First-principles data

| formula | symmetry | method | mixing energy relative to CdSnAs₂ and ZnSnAs₂ in the I4̄2d structure [meV/atom] |
|---|---|---|---|
| ZnCdSn2As4 | I-4 | rev-vdW-DF2 | 5.551 |